With MS0, we obtain for monoclinic In6Ga4As5P3Sb2 (#8) (remark: doubtful: it includes the strain energy of another functional's geometry) an energy of mixing from In3Ga2P4Sb and In3Ga2As4Sb in the R3m structure of 6.664 meV/atom.